DFT results

Crystal	Space group	System	Functional	Remark	²⁹Si isotropic hyperfine coupling constant [MHz]	²⁹Si anisotropic hyperfine parameter b (with A∥ = a + 2b) [MHz]
diamond cubic silicon	Fd-3m	point defect Cl$_{Si}$, charge +2, spin 1/2, about C2v symmetry, nucleus: Si with 4 Si at 2.35 to 2.36 Å, 3.89 Å from the atom with the most spin, mean of 2 alike	DD-PBE0 on HSE06 geometries	the isotropic part lacks core polarization	-7.75	-0.68